{"formula": "HfSnPtS6", "sg": "P3m1", "xc": "DFT (LDA)", "remark": "doubtful: it includes the strain energy of another functional's geometry", "heat of formation [eV atom⁻¹]": -0.91}
{"formula": "ZrPtS4", "sg": "P2/m", "case": "+1% uniaxial strain along [001], other dimensions held", "xc": "TASK", "remark": "doubtful", "orientationally averaged effective hole mass (harmonic average) [m₀]": 1.055}
{"formula": "Ni3Au", "sg": "P63/mmc", "xc": "PBEsol+DMFT", "highest long-lived on-site d-electron moment in the paramagnetic (PM) phase [Bohr magnetons]": 0.417, "instantaneous d-shell moment (maximum over sites) [Bohr magnetons]": 1.032, "effective mass enhancement": 2.786}
{"formula": "MgCd6Se5Te2", "sg": "R3m", "xc": "DFT (r2SCAN)", "effective mass of electrons [m₀]": 0.10}
{"formula": "Cs4Au2PBi", "sg": "Amm2", "case": "same cell size and shape as Cs4Ag2PBi", "xc": "WC", "computed minimum direct band gap [eV]": 0.880}
{"formula": "In3Ga3P2As4", "sg": "P3m1", "xc": "PBEsol+D3(BJ)", "remark": "doubtful: the gap is so narrow that the bands may be crossed or inverted", "computed bandgap [eV]": 0.04}
{"formula": "RuGaO3", "sg": "R-3", "xc": "PBEsol+DMFT", "computed bandgap [eV]": 0.00}
{"formula": "SrMg2InGe", "sg": "I4mm", "xc": "hybrid DFT (HSE06)", "computed bandgap [eV]": 0.00}